Computed values

HSE06 predicts that substitutional Se on the Al site (SeAl) in melt-quenched amorphous Al₂₀La₂₀O₆₀ (remark: this method failed its lab check; a learned potential made the glass; the carrier often lies away from the defect) has a standard deviation of the (+3/+2) charge transition level above the VBM across sites of 0.22 eV, a standard deviation of the (+2/+1) charge transition level above the VBM across sites of 0.22 eV and a standard deviation of the (+3/+1) charge transition level above the VBM across sites of 0.20 eV.
HSE06 gives C at an interstitial site (Cᵢ) in melt-quenched amorphous Si₀.₄₂₈₆N₀.₅₇₁₄ (remark: this method failed its lab check in oxides; a learned potential made the glass) a standard deviation of the (+2/+1) charge transition level above the VBM across sites of 0.74 eV, a standard deviation of the (+1/0) charge transition level above the VBM across sites of 0.76 eV, a standard deviation of the (0/-1) charge transition level above the VBM across sites of 0.40 eV, a standard deviation of the (-1/-2) charge transition level above the VBM across sites of 0.69 eV, a standard deviation of the (+2/0) charge transition level above the VBM across sites of 0.62 eV and a standard deviation of the (0/-2) charge transition level above the VBM across sites of 0.51 eV.
HSE06 predicts that Ag at an interstitial site (Agᵢ) in melt-quenched amorphous Al₄₂.₈₆N₁₄.₂₉O₄₂.₈₆ (remark: this method failed its lab check in oxides; a learned potential made the glass; the carrier often lies away from the defect) has a standard deviation of the (+2/+1) charge transition level above the VBM across sites of 0.31 eV.
HSE06 gives substitutional Cr on the Hf site (CrHf) in melt-quenched amorphous Hf₃₃.₃₃O₆₆.₆₇ (remark: this method failed its lab check; a learned potential made the glass) a standard deviation of the (+2/0) charge transition level above the VBM across sites of 0.23 eV.
HSE06 predicts that a Nb<sub>Ga</sub> center in a-In–Ga–Zn–O (14.3 at.% In, 14.3 at.% Ga, 14.3 at.% Zn and 57.1 at.% O) (remark: this method failed its lab check; a learned potential made the glass; only 2 of 6 sites gave a value) has a standard deviation of the (+2/0) charge transition level above the VBM across sites of 0.07 eV.
HSE06 gives Ca at an interstitial site (Caᵢ) in melt-quenched amorphous N₄₀O₂₀Si₄₀ (remark: this method failed its lab check in oxides; a learned potential made the glass; the carrier often lies away from the defect) a standard deviation of the (+1/0) charge transition level above the VBM across sites of 0.43 eV.